Within r2SCAN+rVV10, CsInPo2 (I4/mcm, tetragonal) is found to have an absolute value of the nuclear quadrupole coupling constant of indium of 41.5 MHz, a highest zero-field quadrupole resonance frequency of the In nuclei of 6.91 MHz, a main component Vzz of the EFG tensor at Po of -88.8 ×10²¹ V/m² and an EFG asymmetry (Po) of 0.35.
Within r2SCAN+rVV10, AgGe2Te4 (P-42m, tetragonal) is found to have a volume per atom of 31.5 A^3/atom.
CsAu2UI8 (C2/m, monoclinic) was studied in r2SCAN+rVV10, where its barycentre of the filled part of the U 5f band referenced to the valence band edge Ev equals -1.21 eV, its I 5p orbital occupancy per atom equals 5.2 and its barycentre of the filled part of the I 5p band referenced to the valence band edge Ev equals -1.97 eV.
Within r²SCAN, YPdPtIn (P-3m1, trigonal) is found to have an Y 4d projected DOS at the Fermi level (states/eV per Y atom) of 0.67, a Pd 4d projected DOS at the Fermi level (states/eV per Pd atom) of 0.20, a Pt 5d projected DOS at the Fermi level (states/eV per Pt atom) of 0.19, an In 5s projected DOS at the Fermi level (states/eV per In atom) of 0.048 and an In 5p projected DOS at the Fermi level (states/eV per In atom) of 0.79.
Ba6IrPt2 (R-3, rhombohedral) was studied in r²SCAN, where its density of states at the Fermi level with spin-orbit coupling equals 0.74 per eV per atom.
Within r²SCAN, Mg5TiIr6 (Immm, orthorhombic) is found to have a B0 of 171 GPa.
Within r²SCAN, BiSnTaO6 (P-31c, trigonal) is found to have an absolute value of the nuclear quadrupole coupling constant of oxygen of 2.89 MHz and a highest zero-field quadrupole resonance frequency of the O nuclei of 0.772 MHz.
Nb5Ga2As (I4/mcm) was studied in r²SCAN, where its interband ε2 at 0.5 eV equals 83, its interband ε2 at 0.75 eV equals 53, its interband ε2 at 1 eV equals 38, its interband ε2 at 1.25 eV equals 32, its interband ε2 at 1.5 eV equals 27 and its interband ε2 at 2 eV equals 21.